gas-phase dissociative electron attachment e⁻ + SiF2(OtBu) → SiF2 + OtBu⁻; CCSD(T)//ωB97X-D3(BJ) (remark: not checked against measurements); thermochemical onset at 0 K 1.10 eV
gas-phase dissociative ionization e⁻ + Al(NMe2) → Al + NMe2⁺ (rearranged) + 2 e⁻; ωB97M-V//ωB97X-D3(BJ) (remark: not checked against measurements); thermochemical onset at 0 K 9.56 eV
dissociative ionization of gas-phase BCl$_2$(NC$_4$H$_8$) by electron impact to give BCl(NC$_4$H$_8$)⁺ + Cl + 2e⁻, ligand: pyrrolidino; B2GP-PLYP-D3(BJ)//ωB97X-D3(BJ) (remark: not checked against measurements); thermochemical onset at 0 K 11.29 eV
dissociative ionization of gas-phase SeCl(NiPr$_2$) by electron impact to give Se(NiPr$_2$)⁺ + Cl + 2e⁻; CCSD(T)//ωB97X-D3(BJ) (remark: not checked against measurements); thermochemical onset at 0 K 9.69 eV
gas-phase ion-pair formation e⁻ + MnCp(CO)2(NCMe) → Mn(CO)2(NCMe)⁺ (rearranged) + Cp⁻ + e⁻, NCMe: acetonitrile; PBE0-D3(BJ)//ωB97X-D3(BJ) (remark: not checked against measurements); thermochemical onset at 0 K 7.38 eV
gas-phase dissociative electron attachment e⁻ + PtCpMe3 → PtCpMe2⁻ + CH3; ωB97M-V//ωB97X-D3(BJ) (remark: not checked against measurements); thermochemical onset at 0 K 0.60 eV
gas-phase negative ion formation via e⁻ + LaCl$_2$(NiPr$_2$) → LaCl(NiPr$_2$)⁻ + Cl; ωB97M-V//ωB97X-D3(BJ) (remark: not checked against measurements); thermochemical onset at 0 K 4.68 eV
gas-phase dissociative ionization e⁻ + SeMe(NiPr2) → Se(NiPr2)⁺ + CH3 + 2 e⁻; CCSD(T)//ωB97X-D3(BJ) (remark: not checked against measurements); thermochemical onset at 0 K 9.33 eV